Calculated properties

With r2SCAN, we obtain for TiPdSi₂ [Pmn2₁] a density of electronic states g(E) within roughly 0.2 eV on either side of the Fermi level of 0.386 states/eV per atom. With SCAN+rVV10, we obtain for TaW₅Mo₂ [I4/mmm] a density of electronic states g(E) within roughly 0.2 eV on either side of the Fermi level of 0.439 states/eV per atom. With LDA, we obtain for SrCaAuAg [Amm2] a density of electronic states g(E) within roughly 0.2 eV on either side of the Fermi level of 0.577 states/eV per atom and a mean Fermi speed of 4.858 10⁵ m/s. Calculations on 3R-niobium diselenide with optPBE-vdW yield a density of electronic states g(E) within roughly 0.2 eV on either side of the Fermi level of 0.986 states/eV per atom and a mean Fermi speed of 2.167 10⁵ m/s. With HSE06, we obtain for Sn3Ge2C [I-4m2] (+2% uniaxial strain along [001]) a density of electronic states g(E) within roughly 0.2 eV on either side of the Fermi level of 0.062 states/eV per atom, a strain energy of 2.682 meV atom⁻¹ and a uniaxial stress σ (positive in tension) of 1.760 GPa. With HSE06, we obtain for La2LiZnSi2 [P-6m2] (on the lattice of La2CuZnSi2) a density of electronic states g(E) within roughly 0.2 eV on either side of the Fermi level of 0.529 states/eV per atom. Calculations on Mg₃La [I4/mmm] with PBEsol yield a density of electronic states g(E) within roughly 0.2 eV on either side of the Fermi level of 0.722 states/eV per atom. With WC, we obtain for Co₂Cu₂Al [I4/mmm] a density of electronic states g(E) within roughly 0.2 eV on either side of the Fermi level of 1.000 states/eV per atom, a spin polarisation near the Fermi level of -58.13 % and a highest spin moment of any atom of 0.632 Bohr magnetons. With LDA, we obtain for Nb₂Ga [I4/mmm] a density of electronic states g(E) within roughly 0.2 eV on either side of the Fermi level of 1.000 states/eV per atom and a mean Fermi speed of 2.844 10⁵ m/s. Calculations on NiPtCu₈ [P4/m] (+1.6% isotropic strain within the (001) plane) with GAM (remark: doubtful) yield a density of electronic states g(E) within roughly 0.2 eV on either side of the Fermi level of 0.429 states/eV per atom. Calculations on MnSi₂ (manganese disilicide) [P6₂22] with LDA (VWN) yield a density of electronic states g(E) within roughly 0.2 eV on either side of the Fermi level of 0.513 states/eV per atom, a spin polarisation near the Fermi level of 39.17 % and a highest spin moment of any atom of 1.027 Bohr magnetons. Calculations on MgY2Cu [P4/mmm] with PBEsol yield a density of electronic states g(E) within roughly 0.2 eV on either side of the Fermi level of 1.010 states/eV per atom, a mean Fermi speed of 2.809 10⁵ m/s, a shear modulus (VRH average) of 23.44 GPa, a Hill-averaged Young's modulus of 61.11 GPa, a second-order elastic constant C11 of 85.13 GPa and a second-order elastic constant C12 of 44.40 GPa. With r2SCAN+rVV10, we obtain for Ti₂PdTe₃Se₃ [R3] (keeping the PdPt₂Te₃Se₃ lattice) a density of electronic states g(E) within roughly 0.2 eV on either side of the Fermi level of 0.571 states/eV per atom. Calculations on TaSe₂ (tantalum diselenide) [R-3m] (sheared by +1.12% between the [1-100] and [11-20] axes) with HSEsol+SOC yield a density of electronic states g(E) within roughly 0.2 eV on either side of the Fermi level of 0.473 states/eV per atom and a mean Fermi speed of 5.704 10⁵ m/s. With r2SCAN+SOC, we obtain for Y₂Zn₆In [P-3m1] a density of electronic states g(E) within roughly 0.2 eV on either side of the Fermi level of 0.549 states/eV per atom. Calculations on Sr₂IrRhIn₄ [Amm2] with r2SCAN yield a density of electronic states g(E) within roughly 0.2 eV on either side of the Fermi level of 0.501 states/eV per atom. Calculations on NbIr [P4/mmm] (+0.8% isotropic strain within the (110) plane) with N12 yield a density of electronic states g(E) within roughly 0.2 eV on either side of the Fermi level of 0.838 states/eV per atom, a mean Fermi speed of 6.031 10⁵ m/s, a strain energy of 1.593 meV atom⁻¹ and a ⟨σ∥⟩ (tension positive) of 2.184 GPa. Calculations on Fe₂Co₃Ge [P-3m1] with r2SCAN yield a density of electronic states g(E) within roughly 0.2 eV on either side of the Fermi level of 0.212 states/eV per atom, a spin polarisation near the Fermi level of 39.39 % and a highest spin moment of any atom of 3.152 Bohr magnetons. With SOGGA, we obtain for ordered MnFeHf₀.₅Zr₀.₅Si₂ [C222] a density of electronic states g(E) within roughly 0.2 eV on either side of the Fermi level of 0.725 states/eV per atom, a spin polarisation near the Fermi level of -31.69 % and a highest spin moment of any atom of 2.288 Bohr magnetons. With PBEsol, we obtain for ordered Cd₀.₅Zn₀.₅Rh [Fm-3m] a density of electronic states g(E) within roughly 0.2 eV on either side of the Fermi level of 0.874 states/eV per atom, a shear modulus (VRH average) of 57.11 GPa, a Hill-averaged Young's modulus of 154.8 GPa, a second-order elastic constant C11 of 217.1 GPa, a second-order elastic constant C12 of 158.6 GPa and a second-order elastic constant C44 of 89.19 GPa. Calculations on TaAlPt₃ [Cmcm] with optB88-vdW yield a density of electronic states g(E) within roughly 0.2 eV on either side of the Fermi level of 0.341 states/eV per atom. Calculations on SrHg2Mg2 [I4/mmm] with PBEsol+D3(BJ) yield a density of electronic states g(E) within roughly 0.2 eV on either side of the Fermi level of 0.547 states/eV per atom. With LDA, we obtain for Ni2AgCuIn2 [P3m1] (-3% biaxial strain in the (11-20) plane) a density of electronic states g(E) within roughly 0.2 eV on either side of the Fermi level of 0.451 states/eV per atom and a ⟨σ∥⟩ (tension positive) of -7.611 GPa. Calculations on Sr₂CuSi [Amm2] with LAK yield a density of electronic states g(E) within roughly 0.2 eV on either side of the Fermi level of 0.550 states/eV per atom and a mean Fermi speed of 3.516 10⁵ m/s. Calculations on TiPd₂ [I4/mmm] ([100] axis strained uniaxially by +3%) with WC+SOC yield a density of electronic states g(E) within roughly 0.2 eV on either side of the Fermi level of 0.598 states/eV per atom and a mean Fermi speed of 3.494 10⁵ m/s. Calculations on Nb₂Pd [P4/nmm] with HSE06 yield a density of electronic states g(E) within roughly 0.2 eV on either side of the Fermi level of 0.633 states/eV per atom. Calculations on Zn2SeTe [R-3m] with HSE06 yield a density of electronic states g(E) within roughly 0.2 eV on either side of the Fermi level of 0.205 states/eV per atom. Calculations on AgCu₂Al₂ [Cm] with mBEEF yield a density of electronic states g(E) within roughly 0.2 eV on either side of the Fermi level of 0.174 states/eV per atom. Calculations on V₄GaSnC₂ [P-6m2] with LDA yield a density of electronic states g(E) within roughly 0.2 eV on either side of the Fermi level of 0.597 states/eV per atom. With MS-PBEl, we obtain for Nb₃Ru [Immm] a density of electronic states g(E) within roughly 0.2 eV on either side of the Fermi level of 0.594 states/eV per atom and a mean Fermi speed of 5.524 10⁵ m/s. Calculations on SrAgO2 [P4/mmm] with r2SCAN yield a density of electronic states g(E) within roughly 0.2 eV on either side of the Fermi level of 0.152 states/eV per atom and a mean Fermi speed of 8.426 10⁵ m/s. With HSE06, we obtain for PdCu₄Sn [F-43m] a density of electronic states g(E) within roughly 0.2 eV on either side of the Fermi level of 0.405 states/eV per atom.